Simulation summary

DFT (r2SCAN) run on RbScO2 [R-3m] finished: shear modulus = 65 GPa, E = 162 GPa
DFT (r2SCAN) run on Lu6ThZr20C26 [Fm-3m] finished: shear modulus = 135 GPa, E = 328 GPa
r2SCAN+rVV10 run on PbGeO4 [I4_1/a] finished: shear modulus = 52 GPa, E = 141 GPa
DFT (r2SCAN) run on BaMgSb [P4/nmm] finished: shear modulus = 20 GPa, E = 49 GPa
r2SCAN+rVV10 run on Bi4Te3Se3 [R3m] finished: shear modulus = 19 GPa, E = 48 GPa
DFT (r2SCAN) run on CoThN [P4_2/mmc] finished: shear modulus = 61 GPa, E = 162 GPa
DFT (r2SCAN) run on IrCuB [Fdd2] finished: shear modulus = 72 GPa, E = 193 GPa
r2SCAN+rVV10 run on GeTeSe [Cc] finished: shear modulus = 11 GPa, E = 28 GPa